Calculated properties

When Ti3MoN2 [Imm2] is calculated with DFT (PBEsol) (remark: without LO-TO splitting), the top optical phonon is 677 cm⁻¹. When LaPdSi [P-6m2] (-2.4% uniaxial strain along [1-100]) is calculated with AM05, the density of states within about 0.2 eV of the Fermi level is 0.755 states/eV per atom, the mean Fermi velocity is 3.792 10⁵ m/s, the energy relative to the unstrained cell is 3.166 meV/atom and the uniaxial stress, positive in tension is -1.908 GPa. We ran DFT (PBEsol) on Ag2HgSiO4 [I-42m] and found that its density of states within about 0.2 eV of the Fermi level is 0.317 states/eV per atom. We ran BEEF-vdW on Na2HgBi [Cmcm] (remark: doubtful: it relaxed to a cell whose proportions differ from the given one's by over 8%) and found that its volume is 30.8 Å³ per atom. We ran HSE06 hybrid DFT on F₆NaRu [R-3] (remark: doubtful: it relaxed to a cell whose proportions differ from the given one's by over 8%) and found that its largest spin moment on one atom is 1.895 μB. We ran DFT (PBEsol) on tetragonal AgCuIn$_2$Se$_4$ [I$\bar{4}$2m, no. 121] (remark: without LO-TO splitting) and found that its top optical phonon is 209 cm⁻¹. We ran r2SCAN+rVV10 on tetragonal TiNiCu [I4mm, no. 107] and found that its density of states within about 0.2 eV of the Fermi level is 0.419 states/eV per atom and its mean Fermi velocity is 3.891 10⁵ m/s. When tetragonal Au$_2$CuSbSe$_4$ [I$\bar{4}$2m, no. 121] (under an applied pressure of 1 GPa) is calculated with MACE-MPA-0 (machine-learned potential), the volume is 25.9 Å³ per atom.